Formula; System; Functional; Remark; out-of-plane IR intensity per cell [km/mol]
SiO2(101) (α-cristobalite, 4.9 NH2/nm²); "band of the rock of NH2 bonded to Si (mixed with the motion of the slab's own bonds; Si-N stretch of NH2 bonded to Si; 4 modes per cell) at the reacting site after the step N-H* + HfCl4 → N-HfCl3* + HCl, A_cell = 1.6 nm²"; HSE06-D3(BJ); "not checked against measurements; one of several forms of this termination; the product may have lower forms"; 100